Calculated properties

Calculations on Bi substituting for Hf (site 3 of 3) in Hf5N2 in P-1 (1 in 20) with hybrid DFT (HSE06) yield a DOS within ~0.4 eV of EF of 0.388 states/eV per atom. Calculations on orthorhombic scandium monotelluride (ScTe) in Cmcm, #63 with DFT-PBEsol yield a DOS within ~0.4 eV of EF of 0.614 states/eV per atom. Calculations on a neutral Ir-on-Mo antisite in MoIr2Co in Cmcm (32-atom cell) with r2SCAN+rVV10 yield a DOS within ~0.4 eV of EF of 0.630 states/eV per atom, an electron spin polarization in an energy window around EF of 13.66 %, a total magnetic moment per cell of 13.92 Bohr magnetons and a max. atomic spin moment ms of 1.698 Bohr magnetons. Calculations on monoclinic Sr₂Cu₂BiSb in C2/m, #12 with GAM yield a DOS within ~0.4 eV of EF of 0.251 states/eV per atom. Calculations on a neutral Rh-on-Cu antisite in Mg4Rh2AuCu in R-3m (32-atom cell) with r2SCAN+SOC yield a DOS within ~0.4 eV of EF of 0.311 states/eV per atom. With rSCAN, we obtain for cubic MgZrAuAg in F-43m, #216 a DOS within ~0.4 eV of EF of 0.460 states/eV per atom. Calculations on Mg incorporated on the In sublattice in rhombohedral Ir₃InB in R-3m, #166 (1 in 7) with DFT (r2SCAN) yield a DOS within ~0.4 eV of EF of 0.380 states/eV per atom. With GFN1-xTB (tight binding), we obtain for a neutral C vacancy defect (next to 3 Si and 1 Sn) in trigonal ordered Sn₀.₅Si₁.₅GeC in P3m1, #156 (32-atom cell) a DOS within ~0.4 eV of EF of 0.221 states/eV per atom. Calculations on Se incorporated on the Br sublattice in tetragonal palladium bromide (PdBr₂) in P4₂/mnm, #136 (25% Se) with TM yield a DOS within ~0.4 eV of EF of 0.622 states/eV per atom. Calculations on a neutral Pd vacancy defect (next to 1 Ge and 11 Pd) in tetragonal Pd₈Ge in I4/mmm, #139 (27-atom cell) with vdW-DF2 yield a DOS within ~0.4 eV of EF of 1.064 states/eV per atom. Calculations on W incorporated on the Pt sublattice in cubic PtCu₃ in Pm-3m, #221 (1 in 8) with AM05 (remark: doubtful: the average over energy may be far from the value at the Fermi level itself, and can even change the other way) yield a DOS within ~0.4 eV of EF of 0.494 states/eV per atom. With DFT (r2SCAN), we obtain for orthorhombic V₁₅W in Cmmm, #65 a DOS within ~0.4 eV of EF of 1.545 states/eV per atom. Calculations on a neutral Si vacancy defect (7-fold site) in hexagonal Ti₂Si₃ in P6₃/mmc, #194 (40-atom cell) with DFT (r2SCAN) yield a DOS within ~0.4 eV of EF of 0.533 states/eV per atom. Calculations on a neutral Ca vacancy defect in hexagonal CaPtGa in P-6m2, #187 (36-atom cell) with hybrid DFT (HSE06) yield a DOS within ~0.4 eV of EF of 0.446 states/eV per atom. With hybrid DFT (HSE06), we obtain for trigonal Sc₆PtSn₂ in P31m, #157 a DOS within ~0.4 eV of EF of 0.820 states/eV per atom. Calculations on a neutral Ti interstitial in Ti3Bi in C2 (32-atom cell) with r2SCAN+D3(BJ) yield a DOS within ~0.4 eV of EF of 1.008 states/eV per atom. Calculations on the neutral As self-interstitial in monoclinic La₄BiAs₂ in P2₁/m, #11 (28-atom cell) with DFT-PBEsol yield a DOS within ~0.4 eV of EF of 0.717 states/eV per atom. Calculations on a neutral Ni vacancy defect (site 1 of 3) in tetragonal Ca₂Ni₄InSb₃ in P-4m2, #115 (30-atom cell) with DFT-PBEsol yield a DOS within ~0.4 eV of EF of 0.558 states/eV per atom. With rSCAN, we obtain for P substituting for N in K3N in P63/mcm (25% P) a DOS within ~0.4 eV of EF of 0.766 states/eV per atom. Calculations on O incorporated on the N sublattice in rhombohedral La₃AlN in R-3m, #166 (1 in 7) with DFT (r2SCAN) yield a DOS within ~0.4 eV of EF of 0.507 states/eV per atom. With DFT-PBEsol, we obtain for cubic Hf₄B₃C in Pm-3m, #221 a DOS within ~0.4 eV of EF of 0.442 states/eV per atom. With SG4, we obtain for neutral antisite Ta on the Mo sublattice (site 1 of 5) in rhombohedral Ta₃Mo₅ in R3m, #160 (32-atom cell) a DOS within ~0.4 eV of EF of 0.587 states/eV per atom. Calculations on O incorporated on the N sublattice (site 2 of 2) in monoclinic Zr₃Ti₂TaN₆ in C2/m, #12 (1 in 18) with DFT-PBEsol yield a DOS within ~0.4 eV of EF of 0.384 states/eV per atom. With r2SCAN+D3(BJ), we obtain for neutral antisite Sn on the Mg sublattice (next to 3 Mg, 1 Sn and 12 Zn) in trigonal Mg₃Zn₈Sn in P3m1, #156 (36-atom cell) a DOS within ~0.4 eV of EF of 0.276 states/eV per atom. With optB88-vdW, we obtain for Y4ZnC2Bi in P-6m2 a DOS within ~0.4 eV of EF of 0.608 states/eV per atom. Calculations on orthorhombic SrPd₂Sb in Pnma, #62 with DFT (LDA) yield a DOS within ~0.4 eV of EF of 0.341 states/eV per atom. Calculations on 1T-silicon ditelluride in P-3m1, #164 with rev-vdW-DF2 (remark: doubtful) yield a DOS within ~0.4 eV of EF of 0.415 states/eV per atom. With DFT (LDA), we obtain for Sc substituting for Ca in CaLaCd2 in Fm-3m (25% Sc) a DOS within ~0.4 eV of EF of 0.783 states/eV per atom. Calculations on triclinic Sr₂Ga₆Al₇Si in P1, #1 (middle pair) with HSE12s yield a DOS within ~0.4 eV of EF of 0.233 states/eV per atom. Calculations on Cr2Co2Ni3Pt in Fmmm with DFT-PBEsol (remark: doubtful) yield a DOS within ~0.4 eV of EF of 1.218 states/eV per atom, an electron spin polarization in an energy window around EF of 67.84 %, a Hill shear modulus of 135.2 GPa, a polycrystalline Young's modulus (Hill) of 338.0 GPa, a max. Γ phonon freq. (computed cell) of 301.3 cm⁻¹ and a max. atomic spin moment ms of 2.055 Bohr magnetons. Calculations on a neutral H interstitial in HfMoAs in P31m (27-atom cell) with r2SCAN+D3(BJ) yield a DOS within ~0.4 eV of EF of 0.315 states/eV per atom. With r2SCAN+D3(BJ), we obtain for neutral antisite Pt on the B sublattice in hexagonal ordered Ba₀.₅Sr₀.₅Pt₄B in P6/mmm, #191 (36-atom cell) a DOS within ~0.4 eV of EF of 0.500 states/eV per atom.